Simulation summary

We ran DFT-r2SCAN on an In atom (bonded to 5 O; to 6 O without the defect; 2.56 Å from the defect) at an O vacancy holding one H (charge +1; as H on metal; the missing O was bonded to 3 In and 1 Ga; nearest metals Ga at 1.9 Å, In at 2.5 Å, In at 2.5 Å, In at 2.6 Å and Ga at 3.3 Å) in low-density amorphous InGaZnO4 (5.53 g/cm³) (remark: such values missed their lab check, which had only other elements; a learned potential made the glass) and found that its ¹¹⁵In quadrupolar coupling constant C_Q is 144 MHz and its electric field gradient asymmetry parameter is 0.43.